GaPdCo in Pnma, #62 (elements: Co and Pd) was studied in DFT-r2SCAN, where its energy of the cheapest swap of Co and Pd equals -0.13 eV.